hafnium tungsten carbide HfW₂C₃ (space group No. 164)
functional: DFT (r2SCAN)
magnetic moment: 0.0 μB per atom

scandium orthoaluminate (space group No. 167)
functional: DFT (PBE)
magnetic moment: 0.0 μB per atom

La-Zn compound LaZn (space group No. 62)
functional: DFT (r2SCAN)
magnetic moment: 0.0 μB per atom

manganese vanadium sulfide MnV₂S₄ (space group No. 43)
functional: r2SCAN+rVV10
magnetic moment: 0.0 μB per atom

lithium lanthanum iodide Li₃LaI₆ (space group No. 38)
functional: r2SCAN+rVV10
magnetic moment: 0.0 μB per atom

Ag2S (space group Fd-3m)
functional: r2SCAN+rVV10
magnetic moment: 0.0 μB per atom

Co-Ni-Al compound Co₂NiAl (space group No. 123)
functional: DFT (r2SCAN)
magnetic moment: 0.0 μB per atom

fluorite cadmium difluoride (space group No. 225)
functional: DFT (PBE)
magnetic moment: 0.0 μB per atom